Calculated properties

compound; space group; case; functional; remark; result
triclinic LuSeO3F; P-1, #2; ε_biax = -1.5% in the (001) plane; r2SCAN meta-GGA; -; "longest distance from O to its first shell of neighbours 1.733 Å; strain normal to the (001) plane -0.364 %"
tetragonal Mn2GeSe4; I-42m, #121; uniaxially strained by -0.8% along [001]; DFT-LDA; -; "largest spin moment on one atom 3.692 μB; magnetocrystalline anisotropy (positive for an easy axis) -0.126 meV/atom; magnetocrystalline anisotropy per volume (positive for an easy axis) -0.845 MJ/m³; orbital moment of the most magnetic element 0.023 μB"
rhombohedral AlB6As7; R3, #146; -; SOGGA; -; elastic Debye temperature 604.6 K
wurtzite GaSb; P63mc; -; revTPSS; -; volume 28.7 Å³/atom
triclinic C10H10O4S2; P-1, #2; P = 4 GPa; rVV10; doubtful; electron effective mass 1.43 m_e
monoclinic Sb2AsTe; C2/m, #12; [010]–[100] shear strain: +4.5%; HISS; -; "density of states within about 0.4 eV of the Fermi level 0.470 states/eV per atom; energy relative to the unstrained cell 4.030 meV/atom; shear stress 0.976 GPa"
Sn3GeS4; P2/c; -; DFT (PBEsol); -; volume 22.7 Å³/atom
monoclinic Ca2Pb3O8; C2/m, #12; -; SevenNet-l3i5 (machine-learned potential); -; "shear modulus (Hill average) 32.16 GPa; Young's modulus (Hill average) 85.72 GPa; Poisson's ratio (Hill average) 0.333; longitudinal speed of sound in a polycrystal 4.382 km/s; transverse speed of sound in a polycrystal 2.194 km/s; elastic Debye temperature 291.6 K"
monoclinic Ti2CdBr4; C2/m, #12; -; r2SCAN meta-GGA; -; "shear modulus (Hill average) 8.73 GPa; Young's modulus (Hill average) 21.93 GPa; Poisson's ratio (Hill average) 0.257; longitudinal speed of sound in a polycrystal 2.490 km/s; transverse speed of sound in a polycrystal 1.425 km/s; elastic Debye temperature 153.2 K"
cubic TiMoMn4; F-43m, #216; -; DFT (PBEsol); -; formation energy -0.19 eV/atom
orthorhombic Ag2PdO2; Immm, #71; ε_biax = -1% in the (010) plane; DFT-LDA; -; lowest optical phonon at the zone centre (negative if imaginary) 34.50 cm⁻¹
monoclinic ordered Cd0.75Zn0.25Te; C2/m, #12; -; SG4; -; density of states within about 0.2 eV of the Fermi level 0.283 states/eV per atom
SrNiRuGe2; I-4m2; +0.8% biaxial strain in the (100) plane; r2SCAN meta-GGA; -; volume 18.8 Å³/atom
tetragonal HfGeSe; P4/nmm, #129; -; r2SCAN meta-GGA; -; formation energy -1.05 eV/atom
Mn3IrRhSe8; Cm; at 2 GPa; DFT-LDA; not the ground state; theoretical band gap 0.00 eV
tetragonal LaLu2Co2B2O3; I4/mmm, #139; -; PET-MAD-S 1.6 (machine-learned potential); -; "shear modulus (Hill average) 80.23 GPa; Young's modulus (Hill average) 201.8 GPa; elastic constant C11 269.6 GPa; elastic constant C12 98.17 GPa; elastic constant C13 79.32 GPa; elastic constant C33 210.2 GPa"
monoclinic LiMg3Hf4Co6; Pm, #6; -; r2SCAN meta-GGA; -; "density 8.728 g/cm³; mean distance to the nearest neighbour 2.561 Å; lattice constant a 7.316 Å; lattice constant b 4.278 Å; lattice constant c 7.407 Å; β of the conventional cell 109.6 °"
triclinic C6H8B2O4; P-1, #2; ε_biax = -1.2% in the (010) plane; HSE06+D3; -; electron effective mass 1.79 m_e
tetragonal Hf4Ta4TeSe3; I4mm, #107; -; DFT-LDA; -; density of states within about 0.4 eV of the Fermi level 0.587 states/eV per atom
CuTeAsSe; R3m; -; mBEEF; -; formation energy 0.00 eV/atom
trigonal Pb4TaNbO9; P3c1, #158; -; MACE-MPA-0 (machine-learned potential); -; formation energy -2.02 eV/atom
C11b Cr2Al; I4/mmm, #139; P = 4 GPa; HSEsol; -; theoretical band gap 0.00 eV
triclinic C40H60N2O6; P-1, #2; P = 2 GPa; r2SCAN+D3(BJ); "doubtful: the cell isn't fully relaxed; without LO-TO splitting"; highest zone-center phonon 3258 cm-1
cubic ZnTiH6; Fm-3m, #225; -; r2SCAN meta-GGA; doubtful; hole mass (harmonic mean over directions) 0.373 m_e